Calculated properties

Q: What does B3LYP-D4/C-PCM give for the first intermediate in the aqueous cleavage of the Si-Si bond of SiF2-Si on an edge of a ten-atom cage cut from silicon and capped with H, as on a (100) face (a cluster model of silicon) by acid hydrolysis with H3O⁺ (3 further explicit waters, etchant at 1 mol/L, associative path; at this point: adduct)?
A: The Si–Si_LG distance (LG: leaving group) is 2.351 Å, the d(Si–O) of the new bond is 2.052 Å and the angle between the newly formed bond and the leaving-group bond is 89 °.

Task: estimate the DFT-r2SCAN result for a Zn atom (bonded to 4 O; 3.96 Å from the defect) at interstitial H (charge -1; as a hydroxyl; nearest metals Ga at 2.5 Å, Zn at 2.6 Å, Zn at 2.7 Å, Zn at 2.8 Å and Ga at 2.8 Å) in a-GaZnO (Ga:Zn = 1:2) (remark: not checked against measurements; a learned potential made the glass; metals trap two of the electrons, and in HSE06 such forms are almost never as stable as charge +1; without the cell's charged background, about 0.2 eV higher per unit of positive charge; with the core hole its sign may differ).
Answer: initial-state Zn 1s core-level shift (CLS) from the mean Zn binding energy in the defect-free film -0.34 eV and change in the atom's initial-state Zn 1s binding energy on introducing the defect 0.08 eV

Q: What does DFT-PBEsol give for the band of the Mo-C stretch of CH3 bonded to Mo and Si (mixed with the skeletal bend at Si bonded to three C and three Mo; one mode per cell) at the reacting site after the step SiHMe3 → SiMe3* + H* on pristine Mo(110) slab (A_cell = 1.1 nm²) (remark: not checked against measurements; the product may have lower forms)?
A: The IR intensity per cell with the field normal to the surface is 4.3 km/mol.

Task: estimate the PBEsol on r2SCAN geometries result for Bi on W's site in amorphous Ta40W35Si25 (mean over sites) (remark: not checked against measurements; a learned potential made the glass; only 1 site gave a value; sites were chosen for an easy hop of the host's atom).
Answer: E_m into a neighbouring V_W 0.20 eV

Task: estimate the r2SCAN+rVV10 result for a free-standing (101) film of 6 cation layers cut from tetragonal (P42/nmc) ZrO2 (indexed on a 3.6 × 3.6 × 5.2 Å cell, bare, doped with 2 Dy for Zr and 1 O vacancy per 45 Å² cell, dopants in the outermost cation layer) (remark: this method missed its lab check; the doped film is only metastable with the dopants in the middle).
Answer: E(Dy at site) − E(Dy at mid-film), negative if favorable -0.511 eV per Dy

Task: estimate the PBEsol (partly with r2SCAN force constants) + T-matrix result for B at an interstitial site in zinc-blende gallium(III) arsenide [F-43m, no. 216] (defect charge of -1) (remark: not checked against measurements; the defect's scattering is probably a little low; a charged defect's resonance can depend on the cell's size; from a small supercell, whose images affect the defect strongly).
Answer: frequency of the lowest phonon-scattering resonance, sharp or broad, determined from scattering phase shifts 1.3 THz

Q: What does DD-RSH-CAM give for interstitial P in luzonite Ga3AlAs4 [P-43m] (an ordered alloy) (remark: a lower state may be missing; a charge may not be stable; this method missed its lab check)?
A: The E(+1/0) - E_VBM is 0.90 eV, the E_CBM - E(+1/0) is 0.99 eV, the E(0/−1) - E_VBM is 1.01 eV and the E_CBM - E(0/−1) is 0.88 eV.

Task: estimate the PBEsol on HSE06 geometries result for a complex of Hf-site Si and Hf-site W in monoclinic hafnia [P21/c, no. 14] (charge 0, spin 1, about C1 symmetry, nucleus: W with 7 O at 2.03 to 2.36 Å, part of the defect and with the most spin).
Answer: spin-up minus spin-down electron count in the atom's Voronoi cell 1.394 electrons

Task: estimate the HISS result for Si-site vanadium in β-silicon carbide (spin state with total moment 0 μB for defect charge +1 and 1 μB for defect charge 0).
Answer: generalized coordinate change ΔQ, charge states +1/0 0.62 amu^½ Å and largest single-atom relaxation between charge states +1 and 0 0.06 Å

Task: estimate the DFT-r2SCAN result for Au on Hf's site in HfZrO4 [Pc] (net spin 1 μB at charge -2 and 0 μB at charge -3) (remark: it has rearranged away from the named sites; such energies were too low in their lab check).
Answer: vertical PL energy, conduction band electron captured by the defect at q = -2 0.55 eV and vertical photoionization energy for electron emission from charge state -3 3.42 eV

Task: estimate the r2SCAN on HSE06 geometries result for Ga on Si's site next to Ge on Si's site in α-quartz SiO2 [P3221] (charge 0, spin 1/2, about C1 symmetry, nucleus: Si with 4 O at 1.59 to 1.62 Å, 3.52 Å from the atom with the most spin) (remark: HSE06, which gave the structure, may spread the hole too far; the isotropic part lacks core polarization).
Answer: A_iso(²⁹Si) 2.20 MHz and axial spin-dipolar term b of the ²⁹Si A-tensor (A∥ = a_iso + 2b) -0.27 MHz

Task: estimate the DFT-r2SCAN result for a Zn atom (bonded to 3 O; to 4 O without the defect; 2.57 Å from the defect) at an O vacancy (charge 0; the missing O was bonded to 1 Ga and 3 Zn; nearest metals Zn at 1.4 Å, Ga at 1.6 Å, Zn at 2.4 Å, Zn at 2.6 Å and Zn at 3.3 Å) in a-In–Ga–Zn–O with cation ratio In:Ga:Zn = 1:3:6 (remark: not checked against measurements; a learned potential made the glass; includes a lasting rearrangement of the glass; with the core hole its sign may differ).
Answer: initial-state Zn 1s core-level shift (CLS) from the mean Zn binding energy in the defect-free film 0.73 eV and change in the atom's initial-state Zn 1s binding energy on introducing the defect 0.48 eV

Task: estimate the PBEsol on HSE06 geometries result for Au on Mg's site in MgO [Fm-3m] (charge 0, spin 1/2, about D4h symmetry, nucleus: Mg with 6 O at 2.09 to 2.12 Å, 2.99 Å from the atom with the most spin, mean of 4 alike).
Answer: e²qQ/h for ²⁵Mg 1.28 MHz and spin-up minus spin-down electron count in the atom's Voronoi cell -0.002 electrons

Task: estimate the r2SCAN+rVV10 result for CH4 adsorbed on Cu(100), with half a layer of Cl in fourfold hollows (c(2×2)) (coverage 0.99 per nm², intact).
Answer: minimum non-bonding separation of adsorbate H from surface Cl 3.02 Å and largest change in C-H bond length on adsorption 0.001 Å

Task: estimate the DFT-r2SCAN result for an added Ir atom in a-ZrO2 (q = +2, midgap Fermi level, mean over the most stable site in each supercell) (remark: not checked against measurements; a learned potential made the glass).
Answer: E_sol (ref. bulk Ir) 2.63 eV and E_sol vs. isolated Ir atom -4.47 eV

Task: estimate the rev-vdW-DF2 result for fluorine transfer from adsorbed CH3F to the Si-terminated HfSi(210) surface (b < c < a setting) to form adsorbed CH3 (remark: a structure isn't fully relaxed).
Answer: carbon-fluorine distance in the activated complex (bond being broken) 2.01 Å, absolute value of the transition-state imaginary frequency, frozen slab 271 cm-1, total net Bader charge of the adsorbed species in the TS geometry -0.45 e and ZPE correction to the forward barrier -0.13 eV

Task: estimate the HSE06 on r2SCAN geometries result for an In atom (bonded to 6 O; to 5 O without the defect; 3.15 Å from the defect) at interstitial H (charge -1; as a hydroxyl; nearest metals Zn at 2.3 Å, In at 2.4 Å, In at 2.5 Å, In at 3.0 Å and In at 3.2 Å) in a-In–Ga–Zn–O with cation ratio In:Ga:Zn = 3:1:1 (remark: such values missed their lab check, which had only other elements; a learned potential made the glass; it may ionize in a larger cell; metals trap two of the electrons, and in HSE06 such forms are almost never as stable as charge +1; the sign means little, as η is near 1).
Answer: ¹¹⁵In quadrupolar coupling constant C_Q 329 MHz

Q: What does CCSD(T)//ωB97X-D3(BJ) give for the gas-phase dissociative ionization e⁻ + SiCl2(NEt2) → SiCl2⁺ + NEt2 + 2 e⁻ (remark: not checked against measurements)?
A: The thermodynamic threshold energy at 0 K is 11.91 eV.

Task: estimate the LAK on r2SCAN geometries result for an O atom (neighbours Ga at 1.88 Å (which has 4 O), Zn at 1.89 Å (3 O), Zn at 1.93 Å (4 O); 2.51 Å from the defect) at an O vacancy holding one H (charge -1; as H on metal; the missing O was bonded to 2 In and 2 Zn; nearest metals In at 1.7 Å, In at 2.0 Å, Zn at 2.3 Å, Zn at 2.9 Å and Ga at 3.6 Å) in a-In–Ga–Zn–O with cation ratio In:Ga:Zn = 5:1:3 (remark: such values missed their lab check; a learned potential made the glass; it may ionize in a larger cell; metals trap two of the electrons, and in HSE06 such forms are almost never as stable as charge +1).
Answer: C_Q (e²qQ/h) of ¹⁷O 4.68 MHz and quadrupolar asymmetry 0.69

Task: estimate the LAK on r2SCAN geometries result for an O atom (bonded to 4 In; 3.63 Å from the defect) at an O vacancy (charge 0; the missing O was bonded to 4 In; nearest metals In at 1.4 Å, In at 2.0 Å, In at 2.4 Å, In at 2.8 Å and Zn at 3.7 Å) in a-InZnO (In:Zn = 2:1) (remark: such values missed their lab check; a learned potential made the glass).
Answer: C_Q (e²qQ/h) of ¹⁷O 2.15 MHz

Task: estimate the RPBE//r2SCAN+rVV10 result for the etch step *InF + HF(g) → *InF-F + H (on 1 P), where F is shared with In (HF splitting its H-F bond; once the site has reacted with 1 HF) on clean InP(110) surface (A = 1.47 nm² per surface cell) (remark: not checked against measurements; a barrierless path may exist; a higher saddle may lie on the way; a lower path may exist).
Answer: intrinsic activation energy (relative to the adsorbed reactant) 0.60 eV, energy of the TS referenced to the separated reactants -0.07 eV and barrier for the reverse step, starting from an intermediate 0.42 eV

Task: estimate the PBE0-D3(BJ) result for the gas-phase reaction W(CO)5(NMe3) → W(CO)4(NMe3) + CO (remark: this method missed its lab check).
Answer: reaction entropy ΔS_r (298 K, 1 bar) 160 J/(mol K)

Task: estimate the HSE06 on r2SCAN geometries result for a Zn atom (bonded to 4 O and 1 H; to 4 O without the defect; 1.78 Å from the defect) at an O vacancy holding one H (charge +1; as H on metal; the missing O was bonded to 1 Ga and 2 Zn; nearest metals Zn at 1.6 Å, Zn at 1.9 Å, Ga at 2.8 Å, Ga at 3.2 Å and Ga at 3.4 Å) in a-GaZnO (Ga:Zn = 1:1) (remark: such values missed their lab check; a learned potential made the glass; includes a lasting rearrangement of the glass).
Answer: ⁶⁷Zn quadrupolar coupling constant C_Q -17.2 MHz

Q: What does TASK on r2SCAN geometries give for InGaZnO4 (R3m) with Hf on 4% of the Zn sites (4.9×10²⁰ cm⁻³) (crystal with Ga and Zn in separate layers, periodic array of neutral dopants, at the undoped r2SCAN lattice, no spin-orbit coupling) (remark: the same calculation in HSE06 missed its lab check)?
A: The Moss–Burstein shift from rigid-band filling of the pure host to the same electron concentration is 1.058 eV, the electron optical mass (pristine host, rigid-band model, same carrier concentration) is 0.424 m₀ and the unscreened intraband plasma energy ħω_p of the dopant-free host with the Fermi level rigidly shifted to the same electron density is 1.79 eV.